| formula | space group | functional | E_f [eV/atom] |
|---|---|---|---|
| orthorhombic barium terbium zinc oxide (BaTb₂ZnO₅) | Pnma | r2SCAN | -3.2 |
| trigonal Ag₃Co(CN)₆ | P3̄1m | r2SCAN | 0.4 |
| cubic manganese rhodium sulfide (MnRh₃S₄) | P4̄3m | r2SCAN | -0.4 |
| monoclinic Sc₄As₂PS | P2/m | r2SCAN | -1.8 |